Simulation summary

1. clean Si(001)-(2×1) surface, band of the antisymmetric C-H stretch of CH3 bonded to Si (2 modes per cell) at the reacting site after the step SiH3CH3(g) → SiH2CH3* + H* (at the two atoms of one dimer (bare Si and bare Si)), supercell cross-section 2.4 nm²: rev-vdW-DF2 (remark: not checked against measurements; the product may have lower forms) infrared band strength per cell for out-of-plane polarisation 2.8 km/mol
2. NiSi in Pnma, (100) surface, MnP-type structure, axes b < a < c, 15.3 Å slab, relaxed in the 1×1 cell, cut between atomic planes 0.87 Å apart, with Ni outermost on one side and Si on the other, on the side cut with Ni outermost, for the Ni atom 2.37 Å below the outermost atom: r2SCAN (remark: r2SCAN probably overstates the clean faces' magnetism) z − z_bulk (z along the outward surface normal) 0.03 Å, lateral displacement relative to the bulk-terminated position 0.02 Å, Bader charge -0.30 e, minimum Ni-Si distance 2.262 Å
3. bare (001)-oriented β-Mo2N surface, surface Mo atom (bonded to 3 N; 2.2 Å below the surface's top heavy atom; one of 16 alike): r2SCAN ΔSCF on r2SCAN+rVV10 geometries (remark: its lab check passed, but had no case like this) Mo 3d5/2 core-level shift with respect to the substrate line -0.21 eV, initial-state contribution to the substrate-referenced molybdenum 3d5/2 binding-energy shift -0.23 eV, Mo 3d5/2 final-state shift vs. the substrate line 0.02 eV
4. EtSH adsorbed on hydroxylated monoclinic ZrO2(-111), with 4.5 bridging OH per nm², coverage 0.75 per nm², intact: r2SCAN+rVV10 (remark: at best metastable, as a reacted form is lower in r2SCAN+rVV10) surface deformation energy 0.10 eV, energy cost of distorting the adsorbate from its free geometry to its adsorbed geometry 0.04 eV, interaction energy of the deformed adsorbate and surface -1.06 eV, non-local van der Waals contribution to the adsorption energy -0.32 eV
5. vacuum-separated HfO2 (111) slab containing 5 cation planes and constructed from the nonpolar orthorhombic structure (space group Pbcn), top and bottom surfaces each with 1 HF added per 48 Å², Miller indices of the 4.9 × 5.7 × 5.2 Å cell: r2SCAN on r2SCAN+rVV10 geometries (remark: not checked against measurements; sensitive to the arrangement of H) absolute difference in E_vac between the top and bottom surfaces 0.00 eV
6. surface reaction CH2CH_ads → CH2_ads + CH_ads over Mo(111): rev-vdW-DF2 (remark: this method missed its lab check) activation energy from the adsorbed reactant 0.62 eV
7. Mg and Ta co-doped wurtzite GaN (4.17% and 2.08% of cation sites, respectively), σ = 0, single SQS configuration, Ga45Mg2TaN48: r2SCAN+rVV10 (remark: not checked against measurements) static dielectric constant perpendicular to c at fixed strain 9.72, clamped static relative permittivity along the c axis 10.88
8. HF-mediated Si–N bond cleavage in the Si(NH2)2F-NHSiH3 cluster model of SiN_x in water, microsolvated by 3 extra waters, 1 mol/L etchant, associative route: ωB97M-V/C-PCM//B3LYP-D4 (remark: this method missed its lab check; in ωB97M-V/SMD it lies below a neighboring minimum, so is no barrier from that side) ΔG‡ of TS4 (H transfer) measured from the separated reactants at 25 °C -33.4 kJ/mol
9. alpha-quartz silicon(IV) oxide, substitutional F on the O site, defect charge of -1: r2SCAN (remark: such values missed their lab check; the frozen core may make Si's shifts 10 to 20% too large) Si 2p E_B(defective) − E_B(pristine) in the initial-state picture for an atom 1.2 Å from the defect centre -1.37 eV, Si 2p E_B(defective) − E_B(pristine) in the initial-state picture for an atom 2.0 Å from the defect centre -1.56 eV, Si 2p E_B(defective) − E_B(pristine) in the initial-state picture for an atom 3.1 Å from the defect centre -1.02 eV, Si 2p E_B(defective) − E_B(pristine) in the initial-state picture for an atom 3.2 Å from the defect centre -0.75 eV, Si 2p E_B(defective) − E_B(pristine) in the initial-state picture for an atom 3.5 Å from the defect centre -0.66 eV, Si 2p E_B(defective) − E_B(pristine) in the initial-state picture for an atom 4.2 Å from the defect centre -1.08 eV
10. gas-phase reaction AlCl2(NHEt) → AlHCl2 + HN=CHMe: CCSD(T)//PBE0-D3(BJ) (remark: not checked against measurements; the saddle lies below the separated products) enthalpy of activation at 298 K (one step) 148.8 kJ/mol
11. gaseous B(CF3)2, name: bis(trifluoromethyl)boron: ωB97X-D3(BJ) net atomic charge of boron in the Hirshfeld scheme 0.17 e, Hirshfeld charge on each trifluoromethyl ligand -0.08 e, spin population (Hirshfeld) of the boron atom 0.78, Hirshfeld spin population on each trifluoromethyl ligand 0.11
12. amorphous-phase InGaZnO4, O atom (bonded to 1 In, 2 Ga and 1 Zn; 3.70 Å from the defect) at an O vacancy (charge +2; the missing O was bonded to 2 In and 2 Zn; nearest metals Zn at 2.2 Å, In at 2.3 Å, In at 2.4 Å, Zn at 2.5 Å and Zn at 3.4 Å): LAK on r2SCAN geometries (remark: such values missed their lab check; a learned potential made the glass) ¹⁷O quadrupolar coupling constant C_Q 2.95 MHz
13. gaseous Ta(O)Me3⁻, doublet, anion of: trimethyloxotantalum: ωB97X-D3(BJ) net atomic charge of tantalum in the Hirshfeld scheme 0.48 e, net atomic charge of oxygen in the Hirshfeld scheme -0.52 e, Hirshfeld charge q of the least positively charged methyl ligand -0.33 e, most positive methyl ligand charge (Hirshfeld) -0.31 e, spin population (Hirshfeld) of the tantalum atom 0.81, spin population (Hirshfeld) of the oxygen atom 0.00
14. Sc(CH3NCH2)(N(CH3)2)/Al3Sc(111) (Al/Sc termination): RPBE//rev-vdW-DF2 (remark: the same calculation in rev-vdW-DF2 missed its lab check) E_f (vs. Sc(s), CH4(g), NH3(g), H2(g)) 3.69 eV
15. β-trisilicon tetranitride, complex of substitutional P on the Si site and substitutional B on the Si site, charge 0, C1 symmetry, local vibrational mode: the highest of 6, mostly of atoms other than the defect's P and B, in a phonon gap: HSE06 at r2SCAN's lattice (remark: its lab check passed, but had no case like this) harmonic vibrational frequency 837 cm^-1
16. gas-phase dissociative ionization e⁻ + SeH(OMe) → SeH + OCH3⁺ (rearranged) + 2 e⁻: r2SCAN-D4//ωB97X-D3(BJ) (remark: not checked against measurements) 0 K thermochemical limit for the reaction 9.40 eV
17. isolated neutral Ni–Hf atom pair, lowest-energy state found, μ > 0 for Hf(δ+) polarity: scalar-relativistic r2SCAN dipole moment at a separation of 1.3 Å 3.14 D, dipole moment at a separation of 1.4 Å 2.21 D, dipole moment at a separation of 1.5 Å 1.33 D, dipole moment at a separation of 1.6 Å 1.44 D, dipole moment at a separation of 1.8 Å 1.68 D, dipole moment at a separation of 2 Å 1.95 D
18. bare TiSi2 (001) substrate (C54 phase), Si atom (bonded to H, and to 2 Si and 2 Ti of the surface) of intact adsorbed Si2H6, θ = 0.64 nm⁻²: r2SCAN+rVV10 (remark: the thin slab distorts; the surface is metastable, as it has a lower form; partly dissociated, with a bond stretched by over 18%; at best metastable, as a reacted form is lower) Si-H bond distance 1.49 Å, shortest bond length Si-Si (to the surface) 2.36 Å, longest bond length Si-Si (to the surface) 2.39 Å, min. Si-Ti bond length (to surface) 2.90 Å, largest Si(adsorbate)–Ti(surface) bond distance 2.92 Å, vertical offset Δz from the highest non-H atom of the pre-adsorption surface 1.8 Å
19. amorphous In-Ga-Zn-O (In:Ga:Zn = 1:3:2), O atom (bonded to 2 Ga and 1 Zn; to 3 Ga without the defect; 1.81 Å from the defect) at an O vacancy holding two H (charge +2; as one H on metal and a hydroxyl; the missing O was bonded to 2 Ga and 1 Zn; nearest metals Ga at 1.7 Å, Zn at 1.9 Å, Ga at 2.5 Å, Ga at 3.1 Å and In at 3.5 Å): HSE06 on r2SCAN geometries (remark: such values missed their lab check; a learned potential made the glass) ¹⁷O quadrupolar coupling constant C_Q 5.31 MHz
20. amorphous In-Ga-Zn-O (In:Ga:Zn = 4:2:3), In atom (bonded to 5 O and 1 H; to 5 O without the defect; 2.05 Å from the defect) at an O vacancy holding one H (charge -1; as H on metal; the missing O was bonded to 3 In and 1 Zn; nearest metals In at 1.9 Å, In at 2.2 Å, In at 2.2 Å, In at 2.4 Å and Zn at 2.9 Å): HSE06 on r2SCAN geometries (remark: such values missed their lab check, which had only other elements; a learned potential made the glass; it may ionize in a larger cell; metals trap two of the electrons, and in HSE06 such forms are almost never as stable as charge +1) nuclear quadrupole interaction constant C_Q(¹¹⁵In) 281 MHz
21. O2* → 2 O* step over Ir(111) with ethylcyclopentadienyl (EtCp) preadsorbed at 1.9 ligands/nm², cell cross-section 1.61 nm^2: RPBE//rev-vdW-DF2 (remark: not checked against measurements) ΔE_r (each adsorbed species calculated separately) -1.74 eV
22. dangling bond on a Si atom back-bonded to three Si, near the interface between SiO2 and Si-strained Si0.75Ge0.25(001), 0.8 Å into the Si0.75Ge0.25 from interface 2, total charge 0, reaction: Si-H + HF → Si-F + H2: RPBE (remark: one path at one site in one model; not checked against measurements) forward activation energy 1.30 eV, E_a,rev 1.60 eV, ΔE_rxn -0.30 eV
23. the reaction CH3NCH2* → CH3N* + CH2* on Al-terminated Al3Ta(110): rev-vdW-DF2 (remark: not checked against measurements) ΔE_r (each adsorbed species calculated separately) -0.70 eV
24. gas-phase reaction WCl5 + Si(OCH3)(OSiH3)3 → W(OSi(OSiH3)3)Cl4 + CH3Cl, second reactant: a molecular model of a methoxy group; surface modeled: silica: ωB97M-V//ωB97X-D3(BJ) (remark: not checked against measurements; strong spin-orbit coupling is left out) enthalpy of reaction at 298 K -80.4 kJ/mol, molar Gibbs energy change on reaction at 100 °C and a pressure of 1 bar -64.5 kJ/mol, molar Gibbs energy change on reaction at 200 °C and a pressure of 1 bar -60.8 kJ/mol, molar Gibbs energy change on reaction at 300 °C and a pressure of 1 bar -57.3 kJ/mol, molar Gibbs energy change on reaction at 400 °C and a pressure of 1 bar -53.9 kJ/mol